First-principles data

We ran r2SCAN+D3(BJ) on cubic SiS₂ in Pa-3, no. 205 and found that its mass density is 3.323 g/cc, its mean distance to the closest neighbouring atom is 2.327 angstrom, its lattice parameter along the a axis is 5.691 angstrom and its minimum distance from Si to any other atom is 2.327 angstrom. In the lab, SiS2 (Ibam) shows a density of 2 g/cm³. We ran vdW-DF-cx on MnPtSi2 in P21 (no spin) (remark: doubtful: it includes the strain energy of another functional's geometry) and found that its energy difference ΔE with respect to the ferromagnetically initialised state is 69.58 meV per Mn atom. When SrC₂-I is calculated with DFT (PBEsol), the frequency of the highest optical mode at Γ in the computed cell is 1861 1/cm and the ΔE relative to P-1 (form 1) is 1.820 meV atom⁻¹. When a sheet of Ge2Bi2Se5 is calculated with DFT (PBEsol), the m_h* (harmonic average over directions) is 0.734 m_e. When monoclinic Mg₂GeO₄ in C2/m, no. 12 is calculated with HSE06 hybrid DFT, the calculated minimum direct energy gap is 5.043 eV and the median ħω of optical transitions is 12.62 eV. Measurements on Mg2GeO4 (spinel, Fd-3m) find an optical gap of 5.1 eV (film, spectroscopic ellipsometry). When Ca3V2O8 in C2 is calculated with r2SCAN meta-GGA, the m_h* (harmonic average over directions) is 2.322 m_e. We ran DFT (PBEsol) on trigonal PtNi₈CuSn₂ in P3m1, no. 156 and found that its volume is 12.3 Å3/atom. When Li2TaBiO6 in R3 is calculated with SevenNet-0 (machine-learned potential), the C44 is 70.71 GPa, the Poisson's ratio (Hill) is 0.224, the polycrystalline longitudinal sound velocity is 4.874 km/s, the transverse wave speed c_T in a polycrystalline solid is 2.907 km/s and the Debye temperature from elastic constants is 424.9 K.